Calculated properties

formula & symmetry & functional & volume [Å³ per atom] \\
\hline
SrVNO2 & Ima2 & hybrid DFT (HSE06) & 12 \\
RhAsO4 & Cmmm & PET-OMat-S (machine-learned potential) & 10 \\